Simulation summary

We ran r2SCAN+U shifted to the HSE06 gap on NbV$_{2}$O$_{6}$ (P1) and found that its RI at 589 nm (vibration direction 59° from b) is 2.37, its principal refractive index at 589 nm (axis inclined 29° to c) is 2.52 and its refractive index for 589 nm light polarised at an angle of 51° to the a-axis is 2.73.
When Na$_{3}$PaTi$_{2}$S$_{6}$ (C2/m) is calculated with DFT-HSE06, the calculated electronic band gap is 1.25 eV.
When Cs$_{5}$V$_{2}$Cl$_{12}$ (P-1) is calculated with r2SCAN+U+rVV10, the D(E$_{F}$) is 0.33 per eV per atom.
When BaSrCa$_{2}$Sb$_{2}$O (I4mm) is calculated with r2SCAN+rVV10 shifted to the HSE06 gap, the index of refraction at 589 nm for light polarized perpendicular to the c-axis is 3.12 and the refractive index along the c axis at 589 nm is 3.13.
We ran r2SCAN+rVV10 on Ta$_{3}$PoI$_{7}$ (P3m1) and found that its distance between the nearest tantalum and iodine atoms is 2.74 Å and its distance between the nearest tantalum and polonium atoms is 2.80 Å.
When hexagonal LiBH$_{4}$ (P6$_{3}$mc) is calculated with DFT-r2SCAN, the mean Bader effective charge Q$_{B}$ of Li is 0.91 e, the mean Bader effective charge Q$_{B}$ of B is 1.77 e and the mean Bader effective charge Q$_{B}$ of H is -0.67 e.
We ran DFT-r2SCAN on Ca$_{8}$IrSn$_{2}$ (C2/m) and found that its volume is 30.5 Å3/atom.
When Ba$_{8}$RhPt$_{2}$In (P2/m) is calculated with DFT-r2SCAN, the Re(ε) at 633 nm is -4.8 and the imaginary permittivity ε″ at 633 nm is 12.
We ran DFT-r2SCAN on Zn$_{3}$In$_{2}$Ga$_{4}$ (Fmmm) and found that its worst-axis resistivity scaling figure of merit ρ$_{0}$ × λ is 10.5 ×10⁻¹⁶ Ω m².
We ran DFT-r2SCAN on Ba$_{5}$Pt$_{2}$In (Immm) and found that its 5p-projected electron count per Ba site in the occupied bands is 6.0, its mean energy of the filled barium 5p states measured from the Fermi level is -14.29 eV, its 5d-projected electron count per Pt site in the occupied bands is 9.5, its mean energy of the filled platinum 5d states measured from the Fermi level is -3.01 eV, its 5s-projected electron count per In site in the occupied bands is 1.8 and its mean energy of the filled indium 5s states measured from the Fermi level is -4.88 eV.
We ran r2SCAN+rVV10 on Ag3ReBr7 (Cm) and found that its calculated smallest valence-to-conduction band separation at the same k-point is 1.44 eV and its bandgap calculated with spin–orbit coupling (SOC) is 1.20 eV.
When ScWSi (Pnma) is calculated with DFT-r2SCAN, the interband ε$_{2}$ averaged over 800–2500 nm is 25.
When BaIrIn5 (P4/mmm) is calculated with DFT-r2SCAN, the mean Bader effective charge Q$_{B}$ of Ba is 1.02 e, the mean Bader effective charge Q$_{B}$ of Ir is -1.34 e and the mean Bader effective charge Q$_{B}$ of In is 0.06 e.
When Ag$_{2}$Zn$_{3}$Al$_{2}$ (C2/m) is calculated with DFT-r2SCAN, the plasma frequency is 7.55 eV, the rms band velocity at the Fermi level is 11.0 ×10⁵ m/s, the interconnect figure of merit ρλ is 10.2 ×10⁻¹⁶ Ω m², the ħω_p,min is 5.15 eV, the maximum Drude plasma frequency is 8.92 eV and the electrical resistivity times electron mean free path (ρ·λ) for transport along the best axis is 7.70 ×10⁻¹⁶ Ω m².
We ran DFT-r2SCAN on SnPO$_{4}$ (P2$_{1}$/c) and found that its 2p-projected electron count per O site in the occupied bands is 5.0 and its occupied O 2p band center relative to the valence band maximum is -3.53 eV.
When ScRhBi (F-43m) is calculated with DFT-r2SCAN, the 3d-projected electron count per Sc site in the occupied bands is 1.7, the mean energy of the filled scandium 3d states measured from the Fermi level is -1.74 eV, the 4d-projected electron count per Rh site in the occupied bands is 8.5, the mean energy of the filled rhodium 4d states measured from the Fermi level is -2.18 eV, the 6s-projected electron count per Bi site in the occupied bands is 1.7 and the mean energy of the filled bismuth 6s states measured from the Fermi level is -11.12 eV.
When CaPd$_{2}$Bi$_{2}$ (P2$_{1}$/m) is calculated with DFT-r2SCAN, the Ca 3d contribution to N(E$_{F}$) in states per eV per Ca atom is 0.24, the Pd 4d contribution to N(E$_{F}$) in states per eV per Pd atom is 0.29, the Bi 6s contribution to N(E$_{F}$) in states per eV per Bi atom is 0.044 and the Bi 6p contribution to N(E$_{F}$) in states per eV per Bi atom is 0.61.
We ran r2SCAN+rVV10 on Cs$_{4}$Fe$_{2}$S$_{5}$ (P-1) and found that its Pugh's ratio B/G is 2.20, its P-wave velocity V$_{P}$ is 2.92 km s⁻¹, its transverse elastic wave velocity v$_{t}$ is 1.55 km s⁻¹, its mean sound velocity v$_{m}$ is 1.73 km s⁻¹, its Debye temp. is 164 K and its κ$_{L}$,min is 0.34 W/m·K.
We ran r2SCAN+rVV10 on BaPtAs2 (P2/m) and found that its ratio of absorption cross-section to particle volume for a small sphere suspended in water at wavelengths of 400 to 700 nm is 13 μm²/μm³ and its ratio of absorption cross-section to particle volume for a small sphere suspended in water at wavelengths of 700 to 1350 nm is 2.5 μm²/μm³.
We ran DFT-r2SCAN on AgPdSe$_{2}$ (R3m) and found that its distance between the nearest palladium and selenium atoms is 2.56 Å and its distance between the nearest silver and selenium atoms is 2.86 Å.
When CsSeO$_{2}$F (P2$_{1}$/m) is calculated with r2SCAN+rVV10, the conduction-band effective mass is 1.40 m0.
We ran r2SCAN+rVV10 on C6H6CuN5 (Pmmn) and found that its pressure derivative of the band gap is -29.4 meV/GPa, its calculated V(dE_g/dV) is 0.41 eV, its calculated volume deformation potential of the minimum direct band gap is 0.41 eV and its K is 14.0 GPa.
When Ga$_{4}$NbO$_{8}$ (C2/m) is calculated with DFT-r2SCAN, the C$_{44}$ is 60.3 GPa, the C$_{55}$ is 65.8 GPa, the C$_{66}$ is 97.4 GPa, the C$_{15}$ is -29.0 GPa, the C$_{25}$ is -30.0 GPa and the C$_{35}$ is -20.1 GPa.
When HgPuO$_{2}$(TeO$_{3}$)$_{2}$ (C2/m) is calculated with r2SCAN+rVV10, the total magnetic moment per atom is 0.00 μB per atom.